Relaxed structures from a DFT study of V at the coincidence interface of Cu(111) with N-terminated WC-type TaN(0001)

They can include metastable forms and reference structures, such as a clean host or a free molecule. Learned potentials proposed many of the starting structures, and made any amorphous part.

A slab (Cu83N36Ta27V, net moment 3 μB), relaxed in r2SCAN with the first 30 atoms held:
147
Lattice="7.5849 4.3791 0 -7.5849 4.3791 0 0 0 35.15" pbc="T T F"
Ta 0.838 1.462 13.418
Ta -1.683 2.925 13.418
Ta 3.374 2.925 13.418
Ta -4.218 4.389 13.418
Ta 0.839 4.39 13.418
Ta 5.895 4.39 13.418
Ta -1.69 5.841 13.418
Ta 3.366 5.841 13.418
Ta 0.846 7.304 13.418
N -3.373 2.926 14.565
N 1.684 2.925 14.565
N -0.845 7.305 14.565
N -0.845 1.466 14.683
N -5.901 4.385 14.675
N -0.845 4.385 14.675
N 4.212 4.385 14.675
N -3.373 5.845 14.683
N 1.684 5.845 14.683
Cu 0.448 0.782 16.236
Cu -0.899 2.927 16.236
Cu 4.157 2.927 16.236
Cu -4.612 5.067 16.236
Cu 0.445 5.067 16.236
Cu 5.502 5.067 16.236
Cu -2.08 5.161 16.236
Cu 2.977 5.161 16.236
Cu 1.629 7.306 16.236
Cu -3.373 2.926 16.441
Cu 1.684 2.925 16.441
Cu -0.845 7.305 16.441
N -0.844 1.464 6.495
N -3.372 2.924 6.496
N 1.685 2.924 6.496
N -5.9 4.383 6.495
N -0.844 4.384 6.495
N 4.213 4.383 6.496
N -3.372 5.843 6.495
N 1.685 5.843 6.495
N -0.844 7.303 6.496
Ta 0.84 1.467 7.539
Ta -1.688 2.927 7.539
Ta 3.369 2.926 7.539
Ta -4.216 4.386 7.539
Ta 0.84 4.386 7.539
Ta 5.897 4.386 7.539
Ta -1.688 5.846 7.539
Ta 3.369 5.846 7.539
Ta 0.84 7.306 7.539
N -0.845 1.466 9.103
N -3.373 2.926 9.104
N 1.683 2.926 9.104
N -5.902 4.386 9.103
N -0.845 4.386 9.103
N 4.212 4.386 9.103
N -3.373 5.845 9.103
N 1.683 5.845 9.103
N -0.845 7.305 9.104
Ta 0.841 1.466 10.509
Ta -1.688 2.926 10.509
Ta 3.369 2.926 10.509
Ta -4.216 4.385 10.509
Ta 0.841 4.385 10.509
Ta 5.897 4.385 10.509
Ta -1.687 5.845 10.509
Ta 3.369 5.845 10.509
Ta 0.841 7.305 10.509
N -0.845 1.466 11.931
N -3.373 2.926 11.925
N 1.684 2.926 11.925
N -5.901 4.385 11.931
N -0.845 4.385 11.931
N 4.212 4.385 11.93
N -3.373 5.845 11.931
N 1.684 5.845 11.931
N -0.845 7.305 11.925
Cu -5.903 4.384 18.298
Cu -0.846 4.384 18.298
Cu 4.21 4.384 18.298
Cu -2.103 2.175 18.366
Cu 0.397 2.199 18.366
Cu 2.953 2.174 18.366
Cu -3.36 4.401 18.365
Cu 1.698 4.401 18.365
Cu 6.754 4.399 18.366
Cu -2.131 6.579 18.366
Cu 0.423 6.554 18.366
Cu 2.925 6.579 18.365
Cu -0.846 1.464 20.435
Cu 1.679 1.457 20.412
Cu -4.643 3.66 20.412
Cu -2.104 3.656 20.411
Cu 0.414 3.66 20.412
Cu 2.953 3.655 20.411
Cu 5.469 3.66 20.412
Cu -3.375 5.844 20.435
Cu -0.85 5.836 20.412
Cu 1.681 5.846 20.435
Cu 4.207 5.838 20.412
Cu 0.425 8.035 20.411
Cu 0.421 0.735 22.487
Cu -3.374 2.926 22.474
Cu -0.846 2.928 22.483
Cu 1.684 2.924 22.474
Cu 4.211 2.927 22.487
Cu -4.639 5.114 22.489
Cu -2.11 5.114 22.488
Cu 0.417 5.114 22.487
Cu 2.948 5.113 22.484
Cu 5.474 5.114 22.487
Cu -0.844 7.305 22.472
Cu 1.684 7.308 22.487
Cu -2.114 2.198 24.548
Cu 0.417 2.198 24.548
Cu 1.683 4.38 24.548
Cu 6.743 4.385 24.548
Cu -2.107 6.576 24.548
Cu 0.42 6.578 24.547
Cu 2.948 6.573 24.548
Cu 2.946 2.195 24.551
Cu -5.902 4.385 24.553
Cu -3.375 4.384 24.552
Cu -0.85 4.387 24.55
Cu 4.21 4.381 24.55
Cu -0.852 1.472 26.604
Cu 1.684 1.465 26.621
Cu 2.947 3.646 26.614
Cu -4.638 3.657 26.622
Cu -2.118 3.66 26.614
Cu 0.41 3.657 26.604
Cu 5.484 3.657 26.605
Cu -3.375 5.845 26.621
Cu 1.685 5.837 26.603
Cu 4.208 5.837 26.604
Cu -0.84 5.851 26.605
Cu 0.427 8.039 26.615
Cu 0.373 0.736 28.663
Cu -3.354 2.886 28.662
Cu -0.848 2.926 28.659
Cu 1.658 2.962 28.662
Cu 4.233 2.962 28.662
Cu -2.068 5.116 28.662
Cu 0.417 5.114 28.652
Cu 2.946 5.113 28.659
Cu 5.474 5.114 28.652
Cu -0.846 7.305 28.66
Cu 1.66 7.266 28.663
V -4.64 5.114 28.824
